Computed values

When In at a substitutional site in Ge-I (q = -1) is calculated with DFT (PBEsol) (remark: the host's gap nearly or wholly closes in this functional), the In–Ge bond-stretching stiffness for each of the 4 Ge atoms closest to In is 7.2 eV/Å². We ran LAK + Boltzmann transport on Al-terminated L12 Al3Sc(100) under a thin melt-quenched SiO2 layer (layer of 38 atoms per nm², mean of 2 samples, 134 Å² surface cell) (remark: the same calculation in r2SCAN missed its lab check on pure metals; a learned potential made the layer) and found that its diffuse scattering fraction 1 - p (0 for specular scattering) is 0.675 and its one surface's contribution to (ρ − ρ0)d in a thick film is 18.15 μΩ cm nm. We ran LAK on r2SCAN geometries on heavily doped InP (F-43m) with 3.12% substitution of P by Si ([Si] = 6.1×10²⁰ cm⁻³) (periodically repeated neutral impurity, at the pure host's r2SCAN+rVV10 lattice constants, SOC not included) (remark: the same calculation in HSE06 missed its lab check) and found that its energy upshift ΔE of the fundamental absorption edge is 0.219 eV, its optical effective mass of the valence-band holes is 0.557 m_0 and its Drude plasma frequency is 1.23 eV. We ran PBE0-D3(BJ)//ωB97X-D3(BJ) on the gas-phase dissociative ionization e⁻ + Se(tBu)Cl → SeCl⁺ + tBu + 2 e⁻ (remark: not checked against measurements) and found that its minimum energy thermochemically required for the reaction at 0 K is 11.70 eV. When O on As's site in cubic BAs [F-43m] (charge -1, 2 unpaired electrons, O relaxed off the site, no free-carrier scattering) is calculated with r2SCAN + T-matrix and Boltzmann transport (remark: this method missed its lab check on dopants that give free carriers; leaves out scattering by the defect's spin or reorientation), the threshold defect concentration (10% decrease in lattice thermal conductivity κ_lat, 300 K) is 3.6e+17 cm⁻³ and the threshold defect concentration (50% decrease in lattice thermal conductivity κ_lat, 300 K) is 3.7e+18 cm⁻³. When an ordered monolayer of the phosphonic acid C6H7O3P (R-PO(OH)2 → RPO3H* + ½ H2, R = phenyl) on pristine Mo(110) is calculated with optB88-vdW on rev-vdW-DF2 geometries (remark: this kind of calculation missed its lab check), the grafting density giving the lowest per-molecule energy (of 3.58, 4.09 and 4.77) is 4.77 molecules/nm². When the reaction [C2H3O2]* + Mo(C6H6)2 → [C2H3O2]Mo(C6H6)* + C6H6 at a full inhibitor layer of acetic acid (bound by AcOH + NH2* → C2H3O2* + NH3; 4.3 per nm²), less one molecule per cell, on amorphous Si3N4 with 4.3 NH2 and 4.3 NH per nm² (1.16 nm² cell) is calculated with optB88-vdW//r2SCAN+rVV10 (remark: not checked against measurements; from a constrained structure, not a true saddle; its edge-sharing tetrahedra may be unusually reactive; one patch of a glass that a learned potential made; the slab has a lower form; the true top may be higher), the surface reaction barrier starting from the adsorbed state is 0.72 eV. When the gas-phase reaction MoOI3 → MoOI2 + I is calculated with RPBE//PBE0-D3(BJ) (remark: not checked against measurements), the ΔHr(T = 298 K) is 200.9 kJ/mol. We ran r2SCAN meta-GGA on a Ga atom (bonded to 4 O; 3.09 Å from the defect) at an O vacancy holding one H (charge -1; as H on metal; the missing O was bonded to 1 In, 1 Ga and 1 Zn; nearest metals Zn at 1.5 Å, Ga at 1.6 Å, In at 2.4 Å, Ga at 3.1 Å and Zn at 3.3 Å) in In-Ga-Zn oxide (amorphous, 1:3:2 metal atomic ratio) (remark: such values missed their lab check; a learned potential made the glass; the structure isn't a minimum in HSE06; metals trap two of the electrons, and in HSE06 such forms are almost never as stable as charge +1) and found that its ⁷¹Ga quadrupole coupling constant (C_Q) is 15.8 MHz and its EFG asymmetry parameter η is 0.61. We ran r2SCAN-D4//ωB97X-D3(BJ) on the removal of one oxygen atom from an isolated PO2H molecule to leave P(O)H (remark: not checked against measurements) and found that its dissociation energy at 0 K is 6.00 eV. We ran transition-state theory on r2SCAN+rVV10 on the reaction [C2H2O2]H* + RuO4 → [C2H2O2]ORuO2(OH)* at a full inhibitor layer of acetic acid (bound by AcOH → C2H3O2* + ½ H2; 7.6 per nm²) on bare Ru(0001) surface (10 Pa gas pressure, 1.57 nm² cell) (remark: not checked against measurements; each molecule is taken to wait as the bound ion; from a constrained structure, not a true saddle; with estimated vibrations) and found that its log10 kr (reverse reaction, kr in s⁻¹) at 250 °C is -0.2. We ran rev-vdW-DF2 on r2SCAN+rVV10 geometries on the reaction Si-C + HCl → Si-Cl + H-C of one molecule with one Si-C bond in OSG network (SiCOH) of composition Si32C16O48H32 whose bridging units are 25% CH2 (3-bond average, typical sites) (remark: the same calculation in r2SCAN+rVV10 missed its lab check on reaction energies; the glass is a bond-switching model) and found that its energy of reaction from the separated gas molecule and glass, negative when energetically favored is 0.35 eV. When a recoiling S atom in WS2 (2H polytype, bonded to 3 W, 150-atom cell at 0 K, at r2SCAN+rVV10's lattice, kicked about 3° off the line of one of its bonds, towards that neighbour, 3° from pointing at a bonded neighbour, 47° from the c axis, on a line that passes 0.1 Å from the W atom 2.4 Å ahead) is calculated with r2SCAN molecular dynamics (remark: not checked against measurements; from the kinematics of one head-on collision with a free atom), the lowest H ion impact energy that can deliver the threshold recoil for any residual damage is 139 eV, the lowest He ion impact energy that can deliver the threshold recoil for any residual damage is 41.6 eV, the lowest B ion impact energy that can deliver the threshold recoil for any residual damage is 21.7 eV, the lowest F ion impact energy that can deliver the threshold recoil for any residual damage is 17.5 eV, the lowest Ar ion impact energy that can deliver the threshold recoil for any residual damage is 16.6 eV and the lowest As ion impact energy that can deliver the threshold recoil for any residual damage is 19.5 eV. We ran DFT (PBEsol) on Ta3AlC2 [P63/mmc] (r2SCAN structure) and found that its (ρ₀λ)_a, constant mean free path is 67.0 ×10⁻¹⁶ Ω m², its resistivity–mean free path product for transport along c, constant-λ approximation is 86.6 ×10⁻¹⁶ Ω m² and its ρλ (constant λ, from direction-averaged σ) is 72.5 ×10⁻¹⁶ Ω m². When the reaction Si-N + CH3OH → Si-OCH3 + H-N of one molecule with one Si-N bond in hydrogenated amorphous silicon carbonitride (SiCN:H) with 39% H (modelled as Si36N22C28H54) (at one 1.72 Å bond picked as typical, with the attacked Si bonded to 2 N and 2 C, and the leaving N to 3 Si at angles of 113° and 121° to the bond) is calculated with PBE0-D3(BJ) on r2SCAN+rVV10 geometries (remark: the glass is a bond-switching model), the theoretical Γ-point band gap of the cell before the molecule is introduced is 5.49 eV and the theoretical cell bandgap at the Γ point with the molecule adjacent, prior to reaction is 5.57 eV. When the gas-phase conversion of RhCl3 to RhCl2I via protonolysis by HI with release of HCl is calculated with ωB97X-D3(BJ), the length of the hydrogen–iodine bond that reacts in the second reactant is 1.61 Å and the MBO(H–I) for the reacting bond in the second reactant is 0.99. We ran HSE06 (partly with r2SCAN force constants) + T-matrix and Boltzmann transport on a La dopant on a Mg site in rock salt MgO (defect charge +1, concentration 1e20 cm⁻³, carrier-phonon scattering not included) (remark: the same calculation in r2SCAN missed its lab check on dopants that give free carriers; the defect's scattering is probably a little low) and found that its LTC at 300 K with the defect modelled solely by changes in interatomic force constants is 38.9 W/m-K. We ran DFT-LDA on wurtzite Al0.75Sc0.25N with Zr on 6.25% of the cation sites and compensating vacancies on 2.08% of the cation sites ((0001) film at -3% biaxial strain, one quasi-random Al32Sc12Zr3N48 cell) (remark: not checked against measurements) and found that its static dielectric constant perpendicular to c at fixed strain is 9.87 and its κ33 (static, fixed strain) is 13.78. We ran CCSD(T)//ωB97X-D3(BJ) on the gas-phase dissociative ionization e⁻ + RuCl(CO)3 → Ru(CO)3 + Cl⁺ + 2 e⁻ (remark: not checked against measurements) and found that its minimum energy thermochemically required for the reaction at 0 K is 16.33 eV. We ran r2SCAN+rVV10 on the reaction Si-O + H2 → Si-H + H-O of one molecule with one Si-O bond in non-crystalline HfSiO4 (a single typical 1.61 Å bond between the attacked Si (bound to 4 O) and the leaving O (bound to 2 Si, bond angle 136°)) (remark: this method missed its lab check on reaction energies; a learned potential made the glass; other bonds change too; the search is unsure in glasses with a metal; the attacked bond doesn't fully break) and found that its energy of reaction from the separated gas molecule and glass, negative when energetically favored is 1.80 eV. When SiH2Cl2 adsorbed on Si-terminated C54-TiSi2(111) is calculated with RPBE//rev-vdW-DF2 (remark: the same calculation in rev-vdW-DF2 missed its lab check; some starts fell apart, so it may be short-lived), the surface binding energy of the adsorbate, Eb (negative if bound) is 0.35 eV and the E_f [HCl(g)/SiH4(g)/H2(g) reference] is -1.07 eV. When a Zn atom (bonded to 4 O; 3.44 Å from the defect) at an O vacancy (charge 0; the missing O was bonded to 3 In; nearest metals In at 1.7 Å, In at 1.9 Å, In at 2.0 Å, Zn at 3.1 Å and Zn at 3.4 Å) in low-density a-InGaZnO4 model with ρ = 4.75 g·cm⁻³ is calculated with r2SCAN meta-GGA (remark: such values missed their lab check; a learned potential made the glass), the ⁶⁷Zn C_Q is -5.3 MHz and the EFG asymmetry parameter η is 0.07. We ran optB88-vdW//rev-vdW-DF2 on Ti(CH3CH(CH2)CH3)F3 adsorbed on Al-terminated γ-TiAl(110) (remark: the same calculation in rev-vdW-DF2 missed its lab check) and found that its ΔE_form (ref. Ti(s), CH4(g), HF(g), H2(g)) is -4.56 eV. We ran r2SCAN meta-GGA on an O atom (bonded to 2 In and 1 Ga; 3.40 Å from the defect) at interstitial H (charge -1; as H on metal; nearest metals In at 1.7 Å, In at 3.1 Å, In at 3.2 Å, Ga at 3.4 Å and Ga at 3.5 Å) in In-Ga-Zn oxide (amorphous, 2:2:1 metal atomic ratio) (remark: such values missed their lab check; a learned potential made the glass; usually not the lowest form at this charge; includes a lasting rearrangement of the glass) and found that its ¹⁷O NMR quadrupolar coupling parameter C_Q is 5.98 MHz and its EFG asymmetry parameter η is 0.35.